{"compound": "Hf at the Σ7 (321)[-111] symmetric tilt grain boundary in bcc Mo", "system": "one solute atom per 0.93 nm²", "method": "RPBE", "remark": "the same calculation in r2SCAN missed its lab check", "lowest segregation energy, referenced to a substitutional site in bulk Mo (negative values favour segregation) [eV]": -0.71}